Simulation summary

Crystal	Space group	Theory	Shear modulus G [GPa]	E [GPa]
Li2SiO3	C2/m	r2SCAN	118	280